Simulation summary

At the DFT (LDA) level, cadmium at the aluminum position (Cd_Al) (5-fold site) in andalusite (Al2SiO5) (on 1 of 8 sublattice sites) shows a net spin moment of the cell of 0.995 μB and a largest spin moment on one atom of 0.170 μB.

At the vdW-DF-C09 level, scandium palladium phosphide (ScPdP) in #62 (remark: doubtful: it includes the strain energy of another functional's geometry) shows a formation energy of -1.33 eV per atom.

According to MACE-MPA-0 (machine-learned potential), Co2AgAl4 intermetallic in #166 has a formation energy of -0.18 eV per atom.

At the DFT-PBEsol level, a (010)-oriented surface of Mg4La2PtPd intermetallic in #38 (4.3 Å slab) shows a work function of 2.82 eV.

At the DFT (LDA) level, a (11-20)-oriented surface of calcium mercury bromide (CaHgBr2) in #166 (6.2 Å slab) shows an electron affinity of 2.59 eV.

At the DFT (r2SCAN) level, a neutral tungsten-on-molybdenum antisite (W_Mo) in niobium tungsten molybdenum carbide (Nb2W2MoC5) in #156 (calculated in a cell of 40 atoms) shows a density of states within about 0.4 eV of the Fermi level of 0.406 states/eV per atom.

At the DFT (LDA) level, a (110)-oriented surface of cesium rubidium telluride (CsRbTe3) in #36 (13.7 Å slab) shows an ionization energy of 4.11 eV.

At the MACE-MPA-0 (machine-learned potential) level, ScZrIn intermetallic in #107 (remark: doubtful: it relaxed to a cell whose proportions differ from the given one's by over 8%) shows an elastic constant C44 of 70.89 GPa, a Poisson's ratio (Hill average) of 0.283, a longitudinal speed of sound in a polycrystal of 4.638 km/s, a transverse speed of sound in a polycrystal of 2.551 km/s and an elastic Debye temperature of 298.8 K.